We ran a dielectric-dependent hybrid with spin–orbit coupling on NaNbO3/NaSbO3 on NaNbO3(001) and found that its valence band offset ΔE_v (positive if lower in NaSbO3) is 0.619 eV, its computed energy gap of NaNbO3 is 3.531 eV and its computed energy gap of NaSbO3 is 3.483 eV.
We ran r2SCAN+rVV10 on a BiF3 (100)/KPrO2 (0001) stack and found that its work of separation per unit area is 0.97 J m-2, its shortest nearest-neighbour distance across the interface is 2.06 Å and its dipole potential step across the interface is 3.38 eV.
When the 4H-SiC (0001)/ZrZn2 interface is calculated with DFT (r2SCAN), the areal energy density of the interface is 1.26 J m-2.
We ran hybrid DFT (HSE06) on Sb_Ge or Sb_Si substitutional defect at the C49-TiSi2(010)/Si0.5Ge0.5(001) interface (areal density 1.62 × 10¹⁴ cm⁻²) (remark: the reference site may not be converged; a lone dopant may differ; an idealized interface; the same calculation in r2SCAN failed its lab check) and found that its interfacial segregation energy relative to bulk Si0.5Ge0.5 is -1.31 eV, its difference in dopant formation energy, interface minus bulk C49-TiSi2 is -1.85 eV and its ΔE(Si0.5Ge0.5 → C49-TiSi2) for the dopant, bulk to bulk is 0.54 eV.
When a Pd (001)/Al2SiO5 (101) stack is calculated with r2SCAN+rVV10 (remark: this method failed a lab check: a work of adhesion's change between two substrates), the interface separation energy is 1.02 J m-2, the W_ad (capped at 2γ_metal) is 1.02 J m-2 and the angle of contact is 121 °.
When a Bi4Se3 (0001)/Ni3Se2 (01-12) stack is calculated with r2SCAN+rVV10, the work of separation per unit area is 0.30 J m-2, the shortest nearest-neighbour distance across the interface is 2.83 Å and the V_CPD is -0.70 eV.
We ran r2SCAN+rVV10 on an Ag (111)/K2S (111) stack and found that its shortest nearest-neighbour distance across the interface is 3.18 Å and its dipole potential step across the interface is 1.65 eV.
We ran r2SCAN with HSE06 band edges on the Si (001)/GdSi interface, with segregated As (remark: this method failed its lab check; 4f levels left out) and found that its barrier height Φ_Bn is 0.30 eV and its barrier height Φ_Bp is 0.81 eV.
We ran r2SCAN+rVV10 on an YAg (111)/Bi (0001) stack and found that its work of separation per unit area is 1.89 J m-2, its shortest nearest-neighbour distance across the interface is 3.07 Å and its V_CPD is -1.39 eV.
We ran DFT (r2SCAN) on Al3Zn on amorphous ZrO2 (remark: a learned potential made the glass) and found that its work function of the separated electrode is 4.120 eV and its ideal work of separation with unrelaxed surfaces is 1.953 J m-2.
When F-43m GaN(100) on Pmn21 Te2SO7(010) is calculated with r2SCAN+rVV10 with HSE06 band edges, the valence band offset ΔE_v (positive if lower in Te2SO7) is 1.58 eV and the conduction band offset ΔE_c (positive if lower in Te2SO7) is -0.24 eV.
When a LiZn (111)/BaMg2As2 (0001) stack is calculated with r2SCAN+rVV10 (remark: this method failed a lab check: work of separation), the work of separation per unit area is 1.26 J m-2.